According to HSE06 hybrid DFT, Zr$_2$S in P6$_3$/mmc (under uniaxial strain of +1.5% in the [0001] direction) has a calculated band gap of 0.00 eV. At the HSE06 hybrid DFT level, HfPt2Ag in P4/mmm shows a calculated band gap of 0.00 eV. At the PBE0 level, Pb$_4$MgSe$_3$S$_2$ in Immm shows a calculated band gap of 1.28 eV. According to HISS, K2CrH5 in P4/mmm has a calculated band gap of 4.87 eV. Experiment gives ZnSnAs2 (high-temperature) a band gap of 0.7 eV (298 K, approximate). According to HSE12s, zinc tin diarsenide in P$\bar{4}$m2 has a calculated band gap of 0.52 eV. According to HISS+SOC, TlCs$_4$I$_4$Cl in I4 has a calculated band gap of 4.39 eV. At the HSE06 hybrid DFT level, CuNbTaHf in F$\bar{4}$3m shows a calculated band gap of 0.00 eV. In experiments on VC0.5 (alloy, orthorhombic, Pbcn), the band gap is 0 eV (a metal, no gap). According to SCAN, CV$_2$ in P$\bar{3}$m1 has a calculated band gap of 0.00 eV.